DFT results

Within DFT-HSE06, interstitial Fe in α-quartz SiO2 in P3221 (charge +1, spin 3/2, about C2 symmetry, nucleus: Fe with 4 O at 2.11 Å, part of the defect and with the most spin) (remark: transition-metal guests' couplings missed their lab check; the orbital term is left out, and may be large) is found to have a ⁵⁷Fe Fermi contact coupling of -33.2 MHz and an axial component T of the ⁵⁷Fe hyperfine tensor (A∥ = a_iso + 2T) of -1.46 MHz.
Interstitial Fe in alpha-Al2O3 in R-3c (charge +1, spin 3/2, about Ci symmetry, nucleus: Fe with 6 O at 2.06 to 2.08 Å and 2 Al at 2.19 Å, part of the defect and with the most spin) was studied in DFT-HSE06 (remark: transition-metal guests' couplings missed their lab check; the orbital term is left out, and may be large), where its ⁵⁷Fe Fermi contact coupling equals -22.4 MHz and its axial component T of the ⁵⁷Fe hyperfine tensor (A∥ = a_iso + 2T) equals -5.47 MHz.
Within PBEsol on HSE06 geometries, the Fe-vacancy pair (FeGa–VN) in α-GaN (charge +3, spin 5/2, about C3v symmetry, nucleus: Fe with 4 N at 1.90 to 2.33 Å and 3 Ga at 2.71 Å, part of the defect and with the most spin) (remark: transition-metal guests' couplings missed their lab check; the orbital term is left out, and may be large) is found to have a ⁵⁷Fe Fermi contact coupling of 0.29 MHz and an axial component T of the ⁵⁷Fe hyperfine tensor (A∥ = a_iso + 2T) of -0.34 MHz.
A Fe dopant on a Si site (FeSi) in beta-Si3N4 in P63/m (charge -1, spin 5/2, about Cs symmetry, nucleus: Fe with 4 N at 1.89 to 1.90 Å, part of the defect and with the most spin) was studied in PBEsol on HSE06 geometries (remark: transition-metal guests' couplings missed their lab check; the orbital term is left out, and may be large), where its ⁵⁷Fe Fermi contact coupling equals -11.4 MHz and its axial component T of the ⁵⁷Fe hyperfine tensor (A∥ = a_iso + 2T) equals 0.35 MHz.
Within DFT-HSE06, Fe on Ti's site in anatase TiO2 in I41/amd (charge +2, spin 2, about Cs symmetry, nucleus: Fe with 6 O at 1.78 to 1.90 Å, part of the defect and with the most spin) (remark: transition-metal guests' couplings missed their lab check; a lower, rearranged state exists; the orbital term is left out, and may be large) is found to have a ⁵⁷Fe Fermi contact coupling of -11.9 MHz and an axial component T of the ⁵⁷Fe hyperfine tensor (A∥ = a_iso + 2T) of 0.53 MHz.
Within PBEsol on HSE06 geometries, a Fe interstitial defect (Fe_i) in diamond cubic Si in Fd-3m (charge +1, spin 3/2, about C3v symmetry, nucleus: Fe with 10 Si at 2.42 to 2.80 Å, part of the defect and with the most spin) (remark: transition-metal guests' couplings missed their lab check; the orbital term is left out, and may be large) is found to have a ⁵⁷Fe Fermi contact coupling of -10.8 MHz and an axial component T of the ⁵⁷Fe hyperfine tensor (A∥ = a_iso + 2T) of 0.66 MHz.
Within DD-PBE0 on HSE06 geometries, Fe on Si's site in Si2N2O in Cmc21 (charge +1, spin 3/2, about C1 symmetry, nucleus: Fe with 1 O at 1.74 Å and 3 N at 1.79 to 1.80 Å, part of the defect and with the most spin) (remark: transition-metal guests' couplings missed their lab check; the ground state is unsure; the orbital term is left out, and may be large) is found to have a ⁵⁷Fe Fermi contact coupling of -14.9 MHz and an axial component T of the ⁵⁷Fe hyperfine tensor (A∥ = a_iso + 2T) of -1.29 MHz.
Within r²SCAN on HSE06 geometries, Fe on In's site in bixbyite In2O3 in Ia-3 (charge +1, spin 2, on the In site with 6 O at a mean 2.19 Å, about C2 symmetry, nucleus: Fe with 6 O at 1.87 to 2.15 Å, part of the defect and with the most spin) (remark: transition-metal guests' couplings missed their lab check; the orbital term is left out, and may be large) is found to have a ⁵⁷Fe Fermi contact coupling of -11.6 MHz and an axial component T of the ⁵⁷Fe hyperfine tensor (A∥ = a_iso + 2T) of 2.81 MHz.
A Fe dopant on a Zn site (FeZn) in wurtzite ZnO (charge +1, spin 5/2, about C3v symmetry, nucleus: Fe with 4 O at 1.89 to 1.90 Å, part of the defect and with the most spin) was studied in DFT-HSE06 (remark: transition-metal guests' couplings missed their lab check; the orbital term is left out, and may be large), where its ⁵⁷Fe Fermi contact coupling equals -19.0 MHz and its axial component T of the ⁵⁷Fe hyperfine tensor (A∥ = a_iso + 2T) equals 0.02 MHz.
A Fe dopant on a Sn site (FeSn) in rutile SnO2 (charge -1, spin 5/2, about D2h symmetry, nucleus: Fe with 6 O at 2.04 to 2.05 Å, part of the defect and with the most spin) was studied in DD-PBE0 on HSE06 geometries (remark: transition-metal guests' couplings missed their lab check; the orbital term is left out, and may be large), where its ⁵⁷Fe Fermi contact coupling equals -21.0 MHz and its axial component T of the ⁵⁷Fe hyperfine tensor (A∥ = a_iso + 2T) equals -0.05 MHz.
A Fe dopant on a Hf site (FeHf) in ZrHfO4 in Pc (polar orthorhombic phase, Hf and Zr in alternate (001) planes, charge 0, spin 3, about C1 symmetry, nucleus: Fe with 6 O at 2.03 to 2.09 Å, part of the defect and with the most spin) was studied in PBEsol on HSE06 geometries (remark: transition-metal guests' couplings missed their lab check; a lower, rearranged state exists; not a gapped ground state in this method; the orbital term is left out, and may be large), where its ⁵⁷Fe Fermi contact coupling equals -14.2 MHz and its axial component T of the ⁵⁷Fe hyperfine tensor (A∥ = a_iso + 2T) equals 0.12 MHz.